First-principles data

## BeZnSe2 (space group Pna21), Bi substituting for Se (site 1 of 2), 1 in 16
HSE06 results
energy of substitution: 3.73 eV

## Nb5Si3 (space group Fmmm), Ge substituting for Si (9-fold site), 1 in 12
r2SCAN+SOC results
remark: doubtful: it includes the strain energy of another functional's geometry
energy of substitution: 0.62 eV

## TaNbAsP (space group Cc), Ge substituting for As (site 1 of 2), 1 in 8
N12 results
energy of substitution: 0.92 eV

## IrAl3 (space group Pnma), Si substituting for Al (site 1 of 2), 1 in 24
PBEsol results
energy of substitution: 0.50 eV

## C4 Hf1 Si2 W1 (space group #156), nitrogen at the carbon position (next to 4 Si), 1 in every 16 substituted
SevenNet-0 (machine-learned potential) results
energy of substitution: -1.46 eV

## Ga2 Pd9 Ta1 (space group #123), mercury at the gallium position, 1 in every 8 substituted
r2SCAN results
energy of substitution: 1.25 eV

## Ca2SiS4 (space group Fddd), Na substituting for Ca, 1 in 8
r2SCAN results
energy of substitution: 3.53 eV

## F5 O1 Sn2 (space group #12), phosphorus at the oxygen position, 1 in every 4 substituted
r2SCAN+rVV10 results
remark: doubtful: it includes the strain energy of another functional's geometry
energy of substitution: 5.57 eV

## Cd1 Cu2 Ge1 Se2 Te2 (space group #42), bismuth at the tellurium position, 1 in every 8 substituted
MACE-MPA-0 (machine-learned potential) results
energy of substitution: 0.96 eV

## Mo3 N5 Ta1 W1 (space group #156), niobium at the tungsten position, 1 in every 4 substituted
LDA results
remark: doubtful: it includes the strain energy of another functional's geometry
energy of substitution: -2.19 eV

## beta′-Mg9Si5, nickel at the magnesium position (11-fold site), 1 in every 18 substituted
r2SCAN results
energy of substitution: 0.97 eV

## Mg5 Zn1 (space group #47), cadmium at the zinc position, 1 in every 12 substituted
OFR2 results
remark: doubtful: it includes the strain energy of another functional's geometry
energy of substitution: 0.01 eV